Simulation summary

We ran DFT (PBEsol) on Al3 Ge2 Pd1 Zr3 (P-62m, #189) and found that its enthalpy of formation is -0.74 eV/atom.
We ran DFT-LDA on Ca1 Ni3 Zn2 (P6/mmm, #191) and found that its enthalpy of formation is -0.29 eV/atom.